Formula & Space group & System & measured & Functional & Remark & Result \\
\hline
monoclinic Cu-Au compound CuAu5 & P2/m, #10 & - & - & DFT-PBEsol & - & a-axis length 4.000 angstrom; lattice parameter b 4.024 angstrom; c 6.422 angstrom; mass density 17.68 g cm⁻³; average nearest-neighbor distance 2.808 angstrom; angle β between the conventional lattice vectors a and c 107.7 ° \\
triclinic MgGaAlSe2STe & P1, #1 & - & - & r2SCAN0 & - & calculated bandgap 3.84 eV \\
BaPtO3 & P6322 & - & - & r2SCAN+D3(BJ) & - & hole conductivity effective mass (directional harmonic mean) 2.003 m_e \\
orthorhombic cadmium tin zinc oxide (CdSn3Zn2O6) & Cmm2, #35 & - & - & vdW-DF-cx & - & DOS within ~0.4 eV of EF 0.152 states/eV per atom \\
trigonal ReMo3S7Se & P3m1, #156 & - & - & r2SCAN+D3(BJ) & - & C13 11.01 GPa; C33 52.07 GPa; C44 17.40 GPa; largest on-site spin moment 0.582 μB; Poisson's ratio (Hill) 0.251 \\
orthorhombic PbGe2SSe2 & Imm2, #44 & at 6 GPa & - & AK13 & - & median optical excitation energy 2.527 eV \\
MgCdCl2 & R-3m & - & - & optB86b-vdW & - & V/N 27.5 Å³/atom \\
triclinic Sb4Ta2O11 & P-1, #2 & +1.5% biaxial strain in the (001) plane & - & AK13 & doubtful & conduction-band effective mass 1.41 m_e \\
HfTaW2C4 & C2/m & +1.6% biaxial strain in the (001) plane & - & DFT-PBEsol & - & DOS within ~0.2 eV of EF 0.252 states/eV per atom; E_strained − E_unstrained 11.99 meV atom⁻¹; mean in-plane normal stress in the tension-positive convention 11.24 GPa \\
monoclinic Au2ClF3 & C2, #5 & - & - & r2SCAN+SOC & doubtful: it includes the strain energy of another functional's geometry & E_f -0.80 eV/atom \\
cubic potassium vanadium nitride (KVN2) & Fd-3m, #227 & on the lattice of RbVN2 & - & DFT-HSE06 & - & average nearest-neighbor distance 2.184 angstrom; average of the 20 shortest interatomic distances from the K site 3.465 angstrom \\
hexagonal SiGe & P-6m2, #187 & +0.75% biaxial strain in the (10-10) plane & Si0.5Ge0.5 (alloy, amorphous): optical gap = 1.45 eV (film, hydrogenated a-Si,Ge:H, about 50 at.% Ge, glow discharge, Tauc plot) & GLLB-SC & - & calculated bandgap 0.66 eV \\
hexagonal magnesium zirconium telluride (MgZrTe2) & P6_3/mmc, #194 & - & - & mBEEF & - & calculated smallest direct gap 0.466 eV \\
Mg5Sc3 & Cmmm & - & - & PET-OMAD-S (machine-learned potential) & - & Hill shear modulus 19.83 GPa; Hill-averaged Young's modulus 51.67 GPa; Poisson's ratio (Hill) 0.303; longitudinal sound velocity vl (polycrystalline) 5.443 km/s; vt (polycrystal) 2.896 km/s; θD^el 341.2 K \\
trigonal RuNb3C2N2 & P3m1, #156 & - & - & BEEF-vdW & - & E_f -0.35 eV/atom \\
tetragonal Ti-Mo-Sn compound Ti2MoSn & P4_2/mmc, #131 & - & - & r2SCAN+rVV10 & - & V/N 17.0 Å³/atom \\